Computed values

* grain-boundary diffusion of Mo along the Σ11 (113)[1-10] symmetric tilt boundary of fcc Ir: RPBE (remark: the same calculation in r2SCAN missed its lab check) activation energy for migration of the Mo–vacancy pair on Ir sites along [1-10] 1.28 eV, activation energy for migration of the Mo–vacancy pair on Ir sites along [33-2] 2.51 eV